4H-SiC [P63mc], C on Si's site next to a vacancy of Si, on the hexagonal site of Si and the quasi-cubic site of Si, net spin 2 μB at charge 0 and 3 μB at charge -1, in a metastable form at charge 0 by HISS (remark: may be a broken-symmetry spin state; the spin is unsure; such values missed their lab check) -> Franck–Condon shift dFC in charge state 0, from the geometry of charge state -1 0.27 eV, dimensionless Huang–Rhys coupling constant S for the defect relaxing in charge state 0 from its charge -1 geometry 3.9, effective mode energy in charge state 0, one-dimensional 0/-1 configuration coordinate 57 meV, Franck–Condon shift dFC in charge state -1, from the geometry of charge state 0 0.26 eV, dimensionless Huang–Rhys coupling constant S for the defect relaxing in charge state -1 from its charge 0 geometry 3.8, effective mode energy in charge state -1, one-dimensional 0/-1 configuration coordinate 55 meV
alpha-Al2O3 [R-3c], Y on Al's site next to a vacancy of O, net spin 1 μB at charge +1 and 0 μB at charge 0 by HSE06 (remark: such values missed their lab check) -> Franck–Condon shift dFC in charge state +1, from the geometry of charge state 0 1.46 eV, dimensionless Huang–Rhys coupling constant S for the defect relaxing in charge state +1 from its charge 0 geometry 22, effective mode energy in charge state +1, one-dimensional +1/0 configuration coordinate 58 meV, Franck–Condon shift dFC in charge state 0, from the geometry of charge state +1 1.42 eV, dimensionless Huang–Rhys coupling constant S for the defect relaxing in charge state 0 from its charge +1 geometry 21, effective mode energy in charge state 0, one-dimensional +1/0 configuration coordinate 59 meV